CuGaGeTe4 (I-4)
functional: r2SCAN with independent particles and HSE06's gap, where absorption reaches 1 per μm
remark: by direct transitions alone, 0.52 eV above the indirect gap
photon energy at which absorption reaches 1 per μm: 1.30 eV

Mg2RuH6 (Fm-3m)
functional: r2SCAN with independent particles and HSE06's gap, where absorption reaches 1 per μm
remark: 0.88 eV above the gap
photon energy at which absorption reaches 1 per μm: 5.42 eV

bismuth oxyfluoride (Pbcm)
functional: r2SCAN with independent particles and HSE06's gap, where absorption reaches 1 per μm
remark: 0.64 eV above the gap
photon energy at which absorption reaches 1 per μm: 5.06 eV

SrV3O7 (Pmmn), gap: own, wavelength: 589, thickness: 500
functional: r2SCAN+U with independent particles and r2SCAN+U's gap, where absorption reaches 1 per μm
remark: by direct transitions alone, 0.17 eV above the indirect gap
photon energy at which absorption reaches 1 per μm: 2.35 eV

Hg2GeSiP4 (I-4), gap: HSE06, wavelength: 589, thickness: 500
functional: r2SCAN with independent particles and HSE06's gap, where absorption reaches 1 per μm
photon energy at which absorption reaches 1 per μm: 1.72 eV

ilmenite-type magnesium metastannate, gap: HSE06, wavelength: 589, thickness: 500
functional: r2SCAN with independent particles and HSE06's gap, where absorption reaches 1 per μm
remark: by direct transitions alone, 0.22 eV above the indirect gap
photon energy at which absorption reaches 1 per μm: 4.74 eV

In2Ga3As3S3 (Pmm2), gap: own, wavelength: 589, thickness: 500
functional: r2SCAN+rVV10 with independent particles and r2SCAN+rVV10's gap, where absorption reaches 1 per μm
remark: 0.31 eV above the gap
photon energy at which absorption reaches 1 per μm: 1.57 eV

RbInW2O8 (P-3m1)
functional: r2SCAN with independent particles and HSE06's gap, where absorption reaches 1 per μm
remark: by direct transitions alone, 0.15 eV above the indirect gap
photon energy at which absorption reaches 1 per μm: 6.49 eV

InSbTe3 (R3m), gap: own, wavelength: 589, thickness: 500
functional: r2SCAN with independent particles and HSEsol's gap, where absorption reaches 1 per μm
remark: by direct transitions alone, 0.73 eV above the indirect gap
photon energy at which absorption reaches 1 per μm: 0.96 eV

Cu2VO3(AsO4) (Cm)
functional: r2SCAN+U with independent particles and r2SCAN+U's gap, where absorption reaches 1 per μm
remark: by direct transitions alone, 0.19 eV above the indirect gap
photon energy at which absorption reaches 1 per μm: 2.35 eV

MnZrO3 (R3c), gap: own, wavelength: 370, thickness: 500
functional: r2SCAN with independent particles and r2SCAN's gap, where absorption reaches 1 per μm
remark: by direct transitions alone, 0.04 eV above the indirect gap
photon energy at which absorption reaches 1 per μm: 2.91 eV

chalcopyrite magnesium silicon arsenide (I-42d)
functional: an independent-particle absorption spectrum (r2SCAN+rVV10, shifted to G0W0's gap)
remark: 0.82 eV above the gap
photon energy at which absorption reaches 1 per μm: 2.92 eV